Calculated properties

crystal	case	method	remark	result
thermal ALD of Mo on Mo(111) from Mo(PhEt)2, then H2	doses: 10 Pa for 2 s then 100 Pa for 10 s, with 5 s purges, PhEt: ethylbenzene	a mean-field microkinetic model on RPBE//rev-vdW-DF2 (worse than guessing on published processes)	this model missed its lab check; the precursor already loosens a ligand as it lands; the model has no sink for the precursor's carbon, so any that stays limits growth; no growth of Mo; that may be false, as this functional puts deposition too far uphill	net number of Mo atoms deposited per unit area per cycle at 100 °C 0.00 atoms/nm²; net number of Mo atoms deposited per unit area per cycle at 200 °C 0.00 atoms/nm²; net number of Mo atoms deposited per unit area per cycle at 300 °C 0.0086 atoms/nm²; net number of Mo atoms deposited per unit area per cycle at 400 °C 0.021 atoms/nm²
thermal ALD of Mo5Si3 on Si-terminated Mo5Si3(110) from Mo((CH3)3CN)2(N(CH3)2)2, then SiHCl3, then H2	doses: 10 Pa for 2 s then 100 Pa for 10 s then 100 Pa for 10 s, with 5 s purges	a mean-field microkinetic model on RPBE//rev-vdW-DF2 (worse than guessing on published processes)	this model missed its lab check; growth from the precursor alone may be false; the model has no sink for the precursor's carbon, so any that stays limits growth; some by-products' volatility is assumed; saturation is unsure, as dense layers rebuild the surface; no growth of Mo5Si3; that may be false, as this functional puts deposition too far uphill	net number of Mo atoms deposited per unit area per cycle at 100 °C 0.00 atoms/nm²; net number of Si atoms deposited per unit area per cycle at 100 °C 0.00 atoms/nm²; net number of Mo atoms deposited per unit area per cycle at 200 °C 0.00 atoms/nm²; net number of Si atoms deposited per unit area per cycle at 200 °C 0.00 atoms/nm²; net number of Mo atoms deposited per unit area per cycle at 300 °C 0.00 atoms/nm²; net number of Si atoms deposited per unit area per cycle at 300 °C 0.00 atoms/nm²
thermal Mo(PF$_{3}$)$_{6}$/Si$_{2}$Cl$_{6}$/H$_{2}$ ALD process for MoSi$_{2}$ on the Si-terminated (10-11) face of hexagonal MoSi$_{2}$	doses: 10 Pa for 2 s then 100 Pa for 10 s then 100 Pa for 10 s, with 5 s purges	a mean-field microkinetic model on RPBE//rev-vdW-DF2 (worse than guessing on published processes)	this model missed its lab check; no growth of MoSi2; that may be false, as this functional puts deposition too far uphill	net number of Mo atoms deposited per unit area per cycle at 400 °C 0.00 atoms/nm²; net number of Si atoms deposited per unit area per cycle at 400 °C 0.00 atoms/nm²